formula  symmetry  system  method  remark  result
CaAg$_{3}$Zn$_{2}$  Cmmm  -  PBEsol  -  speed of sound (longitudinal, polycrystalline) 4.107 km s⁻¹; shear sound speed (polycrystalline) 2.090 km s⁻¹; Debye temperature from elastic constants 263.1 K
PtPd2  Cmcm  -3% uniaxial strain along [001]  EAM (force field)  without LO-TO splitting  highest phonon wavenumber at q = 0 (without LO–TO splitting) 212 cm^-1
Ba$_{4}$N$_{2}$FBr  R$\bar{3}$m  -  PBEsol  -  Debye temperature from elastic constants 222.9 K
Cu$_{2}$SnBr$_{6}$  R$\bar{3}$  at 4 GPa  vdW-DF3-opt1  -  cell volume per atom 23.3 A^3/atom
Mn$_{3}$Ga  Fm$\bar{3}$m  -  HSE06  not the ground state  cell volume per atom 16.5 A^3/atom
Cu$_{3}$Ni$_{4}$Ge$_{2}$  P$\bar{3}$m1  -  r²SCAN  -  D(E) averaged from about 0.2 eV below to about 0.2 eV above E$_{F}$ 0.546 states/eV per atom
WRuIr$_{2}$  Cmcm  -  r²SCAN  without LO-TO splitting  highest phonon wavenumber at q = 0 (without LO–TO splitting) 241 cm^-1
CaO  P6$_{3}$/mmc  +1.5% biaxial strain in the (0001) plane, other dimensions held  PBEsol  -  strain energy 5.144 meV/atom; ⟨σ$_{∥}$⟩ (tension positive) 3.954 GPa
MgTiPt$_{2}$  P4/mmm  -  PET-OMat-S (machine-learned potential)  -  cell volume per atom 15.9 A^3/atom
AuAs  P$\bar{3}$m1  on the lattice of PtAs  rMS-RPBEl  -  D(E) averaged from about 0.2 eV below to about 0.2 eV above E$_{F}$ 0.354 states/eV per atom; mean carrier speed at the Fermi energy 8.875 10⁵ m/s
ordered Zr$_{0.5}$Ti$_{0.5}$GeSb  P4mm  -  PET-MAD-S 1.6 (machine-learned potential)  -  incompressibility 89 GPa
TaNbSi$_{3}$C$_{5}$  P3m1  at 4.5 GPa  r²SCAN  -  cell volume per atom 11.7 A^3/atom